Simulation summary

DD-PBE0 on HSE06 geometries run on monoclinic HfO2, Ti-for-Hf substitution complexed with a Lu-for-Hf substitution, charge +1, spin 1, about C1 symmetry, nucleus: O with 2 Hf at 2.00 to 2.13 Å and 1 Lu at 2.14 Å, 5.24 Å from the atom with the most spin finished: isotropic ¹⁷O hyperfine coupling a = -4.70 MHz, axial ¹⁷O hyperfine coupling b (A∥ = a + 2b) = -4.28 MHz, quadrupole coupling eQVzz/h of ¹⁷O = -1.23 MHz, net spin on the atom (in its Voronoi cell) = 0.050 electrons
DFT-HSE06 run on InGaZnO4 [P2/m, monoclinic], Zn on the Ga site complexed with a Hf-for-In substitution, Ga and Zn ordered in rows, charge +1, spin 1/2, on the In site with 6 O at a mean 2.19 Å, about Cs symmetry, nucleus: O with 3 Zn at 1.97 to 1.98 Å and 1 Ga at 1.99 Å, 2.65 Å from the atom with the most spin finished: isotropic ¹⁷O hyperfine coupling a = -8.16 MHz, axial ¹⁷O hyperfine coupling b (A∥ = a + 2b) = -10.7 MHz, quadrupole coupling eQVzz/h of ¹⁷O = -1.46 MHz, field-gradient asymmetry η = 0.71, net spin on the atom (in its Voronoi cell) = 0.059 electrons, net s spin on the atom (in its PAW sphere) = 0.002 electrons
DD-PBE0 on HSE06 geometries run on baddeleyite (ZrO2), native O interstitial complexed with a Hf-for-Zr substitution, charge -1, spin 1/2, about C1 symmetry, nucleus: O with 3 Zr at 2.05 to 2.16 Å, 2.51 Å from the atom with the most spin (remark: this charge is never the stable one) finished: isotropic ¹⁷O hyperfine coupling a = -8.19 MHz, axial ¹⁷O hyperfine coupling b (A∥ = a + 2b) = -6.11 MHz, net spin on the atom (in its Voronoi cell) = 0.034 electrons
PBEsol on HSE06 geometries run on ordered Hf0.5Zr0.5O2 [Pc, monoclinic], Y-for-Hf substitution complexed with a Sr-for-Hf substitution, polar orthorhombic phase, Hf and Zr in alternate (001) planes, charge 0, spin 1/2, about C1 symmetry, nucleus: O with 2 Zr at 2.07 to 2.26 Å, 1 Hf at 2.15 Å and 1 O at 2.30 Å, 2.3 Å from the atom with the most spin (remark: a lower, rearranged state exists) finished: isotropic ¹⁷O hyperfine coupling a = -28.4 MHz, axial ¹⁷O hyperfine coupling b (A∥ = a + 2b) = -44.5 MHz, quadrupole coupling eQVzz/h of ¹⁷O = -3.98 MHz, net spin on the atom (in its Voronoi cell) = 0.286 electrons
PBEsol on HSE06 geometries run on β-Ga2O3 [C2/m, monoclinic], Ga monovacancy complexed with a Ca-for-Ga substitution, charge -1, spin 1/2, on the Ga site with 4 O at a mean 1.84 Å and the Ga site with 6 O at a mean 2.00 Å, about C1 symmetry, nucleus: O with 1 O at 1.30 Å and 1 Ga at 1.97 Å, 1.3 Å from the atom with the most spin finished: isotropic ¹⁷O hyperfine coupling a = -20.5 MHz, axial ¹⁷O hyperfine coupling b (A∥ = a + 2b) = -74.7 MHz, quadrupole coupling eQVzz/h of ¹⁷O = -13.2 MHz, net spin on the atom (in its Voronoi cell) = 0.440 electrons
DD-PBE0 on HSE06 geometries run on α-Al2O3 [R-3c], La on Al's site next to interstitial O, charge +1, spin 1/2, about C1 symmetry, nucleus: O with 3 Al at 1.84 to 1.95 Å and 1 La at 2.52 Å, 3.34 Å from the atom with the most spin finished: isotropic ¹⁷O hyperfine coupling a = -13.6 MHz, axial ¹⁷O hyperfine coupling b (A∥ = a + 2b) = -7.63 MHz, quadrupole coupling eQVzz/h of ¹⁷O = 2.67 MHz, net spin on the atom (in its Voronoi cell) = 0.042 electrons
DD-PBE0 on HSE06 geometries run on HfSiO4 [I41/amd, tetragonal], H at an interstitial site complexed with a B-for-Si substitution, charge -1, spin 1/2, about C1 symmetry, nucleus: O with 1 Si at 1.65 Å and 2 Hf at 2.08 to 2.26 Å, 2.79 Å from the atom with the most spin (remark: this charge is never the stable one) finished: isotropic ¹⁷O hyperfine coupling a = -46.6 MHz, axial ¹⁷O hyperfine coupling b (A∥ = a + 2b) = -7.34 MHz, quadrupole coupling eQVzz/h of ¹⁷O = 3.07 MHz, net spin on the atom (in its Voronoi cell) = 0.054 electrons
DFT-HSE06 run on cubic Y2O3, Ni-for-Y substitution, charge -2, spin 1/2, on the Y site with 6 O at a mean 2.28 Å, about C1 symmetry, nucleus: O with 3 Y at 2.16 to 2.22 Å, 2.95 Å from the atom with the most spin finished: isotropic ¹⁷O hyperfine coupling a = -4.62 MHz, axial ¹⁷O hyperfine coupling b (A∥ = a + 2b) = -1.99 MHz, quadrupole coupling eQVzz/h of ¹⁷O = -0.88 MHz, field-gradient asymmetry η = 0.38, net spin on the atom (in its Voronoi cell) = 0.010 electrons, net s spin on the atom (in its PAW sphere) = 0.001 electrons
PBEsol on HSE06 geometries run on sinoite (Si2N2O), Sc-for-Si substitution, charge 0, spin 1/2, about C1 symmetry, nucleus: O with 2 Si at 1.61 to 1.64 Å, 2.64 Å from the atom with the most spin finished: isotropic ¹⁷O hyperfine coupling a = -7.00 MHz, axial ¹⁷O hyperfine coupling b (A∥ = a + 2b) = -5.13 MHz, quadrupole coupling eQVzz/h of ¹⁷O = -4.69 MHz, net spin on the atom (in its Voronoi cell) = 0.029 electrons
DD-PBE0 on HSE06 geometries run on hexagonal La2O3 [P-3m1], Ge on La's site next to a vacancy of La, charge -1, spin 1/2, about C1 symmetry, nucleus: O with 1 Ge at 1.76 Å and 3 La at 2.56 to 2.95 Å, 2.66 Å from the atom with the most spin (remark: this charge is never the stable one) finished: isotropic ¹⁷O hyperfine coupling a = -17.5 MHz, axial ¹⁷O hyperfine coupling b (A∥ = a + 2b) = -14.7 MHz, quadrupole coupling eQVzz/h of ¹⁷O = -5.64 MHz, net spin on the atom (in its Voronoi cell) = 0.084 electrons
PBEsol on HSE06 geometries run on quartz-type GeO2, Al-for-Ge substitution complexed with an Al-for-Ge substitution, charge -1, spin 1/2, about C1 symmetry, nucleus: O with 2 Al at 1.83 to 1.84 Å, with the most spin finished: isotropic ¹⁷O hyperfine coupling a = -23.8 MHz, axial ¹⁷O hyperfine coupling b (A∥ = a + 2b) = -100 MHz, quadrupole coupling eQVzz/h of ¹⁷O = -11.1 MHz, net spin on the atom (in its Voronoi cell) = 0.689 electrons
DFT-HSE06 run on rutile SnO2 [P42/mnm], Al on Sn's site next to Al on Sn's site, charge -1, spin 1/2, about Cs symmetry, nucleus: O with 2 Al at 2.11 to 2.16 Å and 1 Sn at 2.21 Å, with the most spin finished: isotropic ¹⁷O hyperfine coupling a = -53.4 MHz, axial ¹⁷O hyperfine coupling b (A∥ = a + 2b) = -132 MHz, quadrupole coupling eQVzz/h of ¹⁷O = -13.7 MHz, field-gradient asymmetry η = 0.12, net spin on the atom (in its Voronoi cell) = 0.909 electrons, net s spin on the atom (in its PAW sphere) = 0.013 electrons
PBEsol on HSE06 geometries run on wurtzite ZnO [P63mc], Cu on Zn's site next to S on O's site, charge 0, spin 1/2, about Cs symmetry, nucleus: O with 3 Zn at 1.94 Å and 1 Cu at 2.12 Å, 2.12 Å from the atom with the most spin (remark: rough, as it's sensitive to the k-mesh) finished: isotropic ¹⁷O hyperfine coupling a = 4.59 MHz, axial ¹⁷O hyperfine coupling b (A∥ = a + 2b) = -1.24 MHz
DFT-HSE06 run on rutile TiO2 [P42/mnm, tetragonal], Fe-for-Ti substitution, charge -1, spin 5/2, about D2h symmetry, nucleus: O with 2 Ti at 1.90 to 1.92 Å and 1 Fe at 2.00 Å, 2.0 Å from the atom with the most spin, mean of 4 alike finished: isotropic ¹⁷O hyperfine coupling a = -10.8 MHz, axial ¹⁷O hyperfine coupling b (A∥ = a + 2b) = -2.26 MHz, quadrupole coupling eQVzz/h of ¹⁷O = 1.89 MHz, field-gradient asymmetry η = 0.70, net spin on the atom (in its Voronoi cell) = 0.106 electrons, net s spin on the atom (in its PAW sphere) = 0.007 electrons
r2SCAN on HSE06 geometries run on low quartz (SiO2), Cu at an interstitial site complexed with a Hf-for-Si substitution, charge 0, spin 1/2, about C1 symmetry, nucleus: O with 2 Si at 1.63 to 1.64 Å and 1 Cu at 2.14 Å, 2.14 Å from the atom with the most spin (remark: this charge is never the stable one; in a test radical the isotropic part was over 25% off the all-electron value) finished: isotropic ¹⁷O hyperfine coupling a = -30.6 MHz, axial ¹⁷O hyperfine coupling b (A∥ = a + 2b) = -2.49 MHz